First-principles data

Within r2SCAN meta-GGA, the (11-20) surface of BiAlF6 (space group R-3) (ending in F over 2 F) is found to have an outward shift δz of outer F atoms with respect to mid-slab of -0.73 Å.

Ba-site Nd (Nd_Ba) in BaMgBiF (space group #129) (in the growth that favours it most) was studied in r²SCAN+rVV10 with HSE06 band edges, where its defect formation energy ΔHD,q (q = +1, EF = EV) equals -0.32 eV and its defect formation energy ΔHD,q (q = 0, EF = EV) equals 1.16 eV.

A substitutional Li dopant (Li_C) in cubic diamond (carbon) was studied in r²SCAN with HSE06 band edges, where its luminescence band width at 300 K for capture of an electron by the defect with charge 0 equals 0.40 eV.

CaHf2Rh3(101) (space group #123) (top layer half a plane of CaRh, then Rh) was studied in r2SCAN meta-GGA, where its direction-averaged surface stress (tensile positive) equals 1.0 N/m.

Within HSE06 hybrid DFT, palladium ditelluride (space group #164) is found to have a calculated monolayer bandgap Eg of 0.44 eV.

Within r2SCAN meta-GGA, BaVO3Cl(001) (space group #62) (top layer O, then BaO2, from the bulk band edges) is found to have a VBM depth below vacuum of 7.16 eV.

Within r²SCAN+rVV10 with HSE06 band edges, a F self-interstitial (F_i) in SrSb2F12 (space group #2) (in the growth that favours it most) is found to have a defect formation energy ΔHD,q (q = +1, EF = EV) of 0.66 eV, a defect formation energy ΔHD,q (q = 0, EF = EV) of 1.59 eV and a defect formation energy ΔHD,q (q = -1, EF = EV) of 5.67 eV.

Within r²SCAN+rVV10 with HSE06 band edges, ordered In0.875Al0.125As (space group #216) is found to have a p-type pinning level above the valence band edge of -0.44 eV and an n-type doping limit below the CBM of -0.96 eV.

Within r²SCAN+rVV10, BaPtCl5 (space group #15) is found to have a distance between the nearest platinum and chlorine atoms of 2.32 Å and a distance between the nearest barium and chlorine atoms of 3.12 Å.

Within r²SCAN+rVV10, BiSb3Te6 (space group #8) is found to have an E_exf of 19.8 meV Å⁻², a per-atom exfoliation energy of 64 meV atom⁻¹ and a vacuum level difference between the two sides of the monolayer of 0.01 eV.

Interstitial H in CsDyS4 (space group P4/nbm) was studied in HSE06 hybrid DFT (remark: 4f levels left out), where its (+1/-1) transition level above the valence band equals 0.43 eV and its (+1/-1) transition level below the conduction band equals 1.56 eV.

NaAg2IrBr8 (space group #2) was studied in r²SCAN+rVV10, where its E_form equals -0.57 eV per atom.